compound, system, theory, remark, isotropic ⁹¹Zr hyperfine coupling a [MHz]
m-ZrO2, "substitutional Cl impurity at the O site, charge 0, spin 1/2, on the O site with 3 Zr at a mean 2.09 Å, about C1 symmetry, nucleus: Zr with 7 O at 2.03 to 2.32 Å, 4.02 Å from the atom with the most spin", DD-PBE0 on HSE06 geometries, "hardly checked against measurements for such a metal; much of the isotropic part may be the PAW potential's error; the isotropic part is numerically unsure by about 3 MHz; the orbital term is left out, and may be large; the isotropic part lacks core polarization", 5.22